Calculated properties

rev-vdW-DF2 gives Au adatom on freestanding monolayer 1T-ZrSe$_{2}$ (remark: such values missed their lab check) an E(+1/0) - E$_{VBM}$ of 0.31 eV, an E$_{CBM}$ - E(+1/0) of 0.14 eV, a vacuum-referenced (+1/0) charge transition level of -5.45 eV, an E(0/-1) - E$_{VBM}$ of 0.51 eV, an E$_{CBM}$ - E(0/-1) of -0.05 eV and a vacuum-referenced (0/-1) charge transition level of -5.25 eV. DFT-HSE06 gives a W-for-Zr substitution in ferroelectric orthorhombic zirconium(IV) oxide (remark: spin-orbit coupling matters here, and is left out; less sure for a partly filled d or f shell; the host's gap may be too narrow) an E(+2/+1) - E$_{VBM}$ of 3.13 eV, an E$_{CBM}$ - E(+2/+1) of 2.40 eV, an E(+1/0) - E$_{VBM}$ of 3.47 eV, an E$_{CBM}$ - E(+1/0) of 2.06 eV, an E(0/-1) - E$_{VBM}$ of 4.66 eV and an E$_{CBM}$ - E(0/-1) of 0.87 eV. DD-r²SCAN gives Zr on Hf's site next to a vacancy of O in monoclinic HfO2 [P21/c] (on the O site with 4 Hf neighbours at a mean 2.20 Å, net spin 1 μB at charge +1 and 0 μB at charge 0, in a metastable form at charge +1) an E(+1/0) - E$_{VBM}$ of 4.15 eV and an E$_{CBM}$ - E(+1/0) of 2.43 eV. DD-RSH-CAM + a hydrogenic model with r²SCAN's band mass predicts that a Se-for-P substitution in zinc-blende indium monophosphide [F$\bar{4}$3m] (remark: this method missed its lab check) has an E(+1/0) - E$_{VBM}$ of 1.45 eV and an E$_{CBM}$ - E(+1/0) of 0.00 eV. In experiments on InP (F-43m), the defect level below the conduction band is 7 meV (for Se, donor). r²SCAN+rVV10 with HSE06 band edges gives the B interstitial in GeAsSe [Pnna] (remark: a charge may not be stable; a lower state may be missing; the guest may have taken a host atom's site) an E(+3/+1) - E$_{VBM}$ of 0.10 eV and an E$_{CBM}$ - E(+3/+1) of 2.17 eV. DFT-HSE06 predicts that Mg substituting for Mo in free-standing monolayer 2H-MoTe$_{2}$ (remark: the defect holds the carrier little better than the perfect sheet does; a charge is only barely stable; such values missed their lab check) has an E(-1/-2) - E$_{VBM}$ of 1.48 eV, an E$_{CBM}$ - E(-1/-2) of 0.09 eV and a vacuum-referenced (-1/-2) charge transition level of -3.73 eV. DFT-r2SCAN predicts that a Ru-for-Al substitution in wurtzite aluminium nitride [P6$_{3}$mc] (M$_{tot}$ = 1 μ_B at q = 0, M$_{tot}$ = 2 μ_B at q = -1) (remark: the spin is unsure; this method missed its lab check) has an E(0/-1) - E$_{VBM}$ of 3.04 eV and an E$_{CBM}$ - E(0/-1) of 1.87 eV. G0W0 from r²SCAN + r²SCAN relaxation energies gives Sb on Al's site in YAG (Y3Al5O12) [Ia-3d] (on the 16a site with 6 O neighbours at a mean 1.92 Å) (remark: the host's gap may be too narrow; not converged with the cell's size; not checked against measurements) an E(+2/0) - E$_{VBM}$ of 4.69 eV. r²SCAN with HSE06 band edges predicts that a Ba-for-Al substitution in zinc-blende aluminium arsenide (remark: this method missed its lab check) has an E(0/-1) - E$_{VBM}$ of 1.24 eV and an E$_{CBM}$ - E(0/-1) of 0.84 eV. r²SCAN with HSE06 band edges predicts that a Nb-for-Mg substitution in rock-salt magnesium monoxide (remark: less sure for a partly filled d or f shell; the host's gap may be too narrow) has an E(+2/+1) - E$_{VBM}$ of 3.68 eV, an E$_{CBM}$ - E(+2/+1) of 2.86 eV, an E(+1/0) - E$_{VBM}$ of 4.66 eV and an E$_{CBM}$ - E(+1/0) of 1.88 eV. r²SCAN+rVV10 with HSE06 band edges predicts that a Ta-for-Ge substitution in α-germanium(II) selenide (remark: spin-orbit coupling matters here, and is left out; less sure for a partly filled d or f shell) has an E(+3/+1) - E$_{VBM}$ of 0.38 eV, an E$_{CBM}$ - E(+3/+1) of 0.98 eV, an E(+1/0) - E$_{VBM}$ of 0.56 eV, an E$_{CBM}$ - E(+1/0) of 0.80 eV, an E(0/-1) - E$_{VBM}$ of 0.97 eV and an E$_{CBM}$ - E(0/-1) of 0.39 eV. r²SCAN with HSE06 band edges gives a Pt-for-Ta substitution in B-ditantalum pentoxide [C2/c] (remark: spin-orbit coupling matters here, and is left out; less sure for a partly filled d or f shell; the host's gap is unsure) an E(0/-1) - E$_{VBM}$ of 1.52 eV and an E$_{CBM}$ - E(0/-1) of 3.22 eV. DFT-HSE06 predicts that the Ar interstitial in zirconium(IV) silicate [I4$_{1}$/amd] (remark: the carriers may be the host's own; a lower state may be missing; the guest may have taken a host atom's site; the host's gap may be too narrow; this method missed its lab check) has an E(+2/0) - E$_{VBM}$ of 1.72 eV and an E$_{CBM}$ - E(+2/0) of 4.73 eV. dielectric-dependent range-separated hybrid r²SCAN predicts that Pb substituting for Se in free-standing monolayer 2H-WSe$_{2}$ (remark: such values missed their lab check) has an E(+1/0) - E$_{VBM}$ of 0.56 eV, an E$_{CBM}$ - E(+1/0) of 2.01 eV, a vacuum-referenced (+1/0) charge transition level of -5.20 eV, an E(0/-1) - E$_{VBM}$ of 1.67 eV, an E$_{CBM}$ - E(0/-1) of 0.90 eV and a vacuum-referenced (0/-1) charge transition level of -4.09 eV. DD-RSH-CAM gives a W-for-As substitution in diarsenic triselenide [C2/m] (4i Wyckoff site, 6 Se neighbours, mean distance 2.68 Å) (remark: spin-orbit coupling matters here, and is left out; less sure for a partly filled d or f shell; a charge may not be stable; this method missed its lab check) an E(+3/+1) - E$_{VBM}$ of 0.25 eV, an E$_{CBM}$ - E(+3/+1) of 0.68 eV, an E(-1/-4) - E$_{VBM}$ of 0.93 eV and an E$_{CBM}$ - E(-1/-4) of 0.01 eV. r²SCAN+rVV10 predicts that an adatom of Sn on free-standing puckered monolayer SnS (remark: such values missed their lab check) has an E(0/-1) - E$_{VBM}$ of 1.51 eV, an E$_{CBM}$ - E(0/-1) of 0.36 eV and a vacuum-referenced (0/-1) charge transition level of -3.44 eV. DFT-HSE06 gives an As-for-Al substitution in ordered Sc$_{0.125}$Al$_{0.875}$N [Cm] (ordered-alloy cell, site 2a, N coordination number 4, mean interatomic distance to these N atoms 1.91 Å) (remark: a charge may not be stable; the host's gap may be too narrow) an E(-2/-4) - E$_{VBM}$ of 5.19 eV and an E$_{CBM}$ - E(-2/-4) of 0.18 eV. HSE06 on r²SCAN geometries predicts that an extra Co atom in amorphous SiO2 (mean over cells' lowest sites) (remark: not checked against measurements; a learned potential made the glass) has an E(+2/+1) - E$_{VBM}$ of 2.91 eV, an E(+1/0) - E$_{VBM}$ of 4.93 eV and an E(0/-1) - E$_{VBM}$ of 5.71 eV. DFT-HSE06 gives a F-for-O substitution in alpha-quartz germanium(IV) oxide (charge-state-specific ground-state geometry) (remark: not checked against measurements) an E(+1/-1) - E$_{VBM}$ of 4.26 eV, a pressure derivative of the (+1/-1) level position above the valence-band maximum of 7 meV/GPa and a pressure coefficient of E$_{C}$ − ε(+1/-1) of 49 meV/GPa. DFT-r2SCAN predicts that one additional Cu atom in normal-density a-SiO$_{2}$ (bond-switching model) (lowest-energy site per supercell, averaged over supercells) (remark: not checked against measurements; the glass is a bond-switching model) has an E(+2/+1) - E$_{VBM}$ of 0.48 eV and an E(+1/-1) - E$_{VBM}$ of 4.30 eV. DD-RSH-CAM gives a Bi-for-Y substitution in cubic yttrium sesquioxide [Ia$\bar{3}$] (8a site, CN = 6 (O), d$_{avg}$ = 2.28 Å) (remark: spin-orbit coupling matters here, and is left out; the host's gap may be too wide) an E(+2/0) - E$_{VBM}$ of 2.92 eV, an E$_{CBM}$ - E(+2/0) of 4.16 eV, an E(0/-2) - E$_{VBM}$ of 5.68 eV and an E$_{CBM}$ - E(0/-2) of 1.41 eV. r²SCAN with HSE06 band edges + a polaron self-interaction correction gives a Ta-for-Ga substitution in monoclinic gallium sesquioxide (4i Wyckoff site, 6 O neighbours, mean distance 2.00 Å) (remark: a lower state may be missing; spin-orbit coupling matters here, and is left out; less sure for a partly filled d or f shell; the host's gap may be too narrow) an E(+2/+1) - E$_{VBM}$ of 3.29 eV and an E$_{CBM}$ - E(+2/+1) of 0.91 eV. rev-vdW-DF2 predicts that Zr adatom on freestanding monolayer 1T-ZrS$_{2}$ (remark: such values missed their lab check) has an E(0/-1) - E$_{VBM}$ of 1.04 eV, an E$_{CBM}$ - E(0/-1) of 0.10 eV, a vacuum-referenced (0/-1) charge transition level of -5.55 eV, an E(-1/-2) - E$_{VBM}$ of 1.39 eV, an E$_{CBM}$ - E(-1/-2) of -0.25 eV and a vacuum-referenced (-1/-2) charge transition level of -5.21 eV. DD-RSH-CAM gives a Sn-for-Mo substitution in rhombohedral moly disulfide an E(0/-1) - E$_{VBM}$ of 0.26 eV, an E$_{CBM}$ - E(0/-1) of 1.12 eV, an E(-1/-2) - E$_{VBM}$ of 0.80 eV and an E$_{CBM}$ - E(-1/-2) of 0.58 eV.